compound  method  separation work [J/m²]  shortest interatomic distance across the interface [angstrom]  interface dipole potential step ΔV [eV]
Cmc21 Sr2Nb2O7(010) on I4/mmm Bi2O2Se(103)  r²SCAN+rVV10  0.612  2.32  -0.0209